[r2SCAN + T-matrix and Boltzmann transport] 4H-SiC, vanadium substituting for silicon, 4H polytype, quasi-cubic (k) Si site, charge -1, 2 unpaired electrons, no free-carrier scattering, averaged over directions (remark: this method missed its lab check on dopants that give free carriers; the defect's scattering is probably a little low; leaves out scattering by the defect's spin or reorientation): lattice thermal conductivity at room temperature for a defect concentration of 1 × 10¹⁷ cm⁻³ = 427 W/(m K), phonon thermal conductivity at room temperature and a defect density of 1 × 10¹⁸ cm⁻³ = 417 W/(m K), κL at room temperature with 1 × 10¹⁹ defects/cm³ = 357 W/(m K), lattice thermal conductivity at room temperature for a defect concentration of 1 × 10²⁰ cm⁻³ = 220 W/(m K), kL (300 K, defect conc. 1e21 cm⁻³) = 102 W/(m K)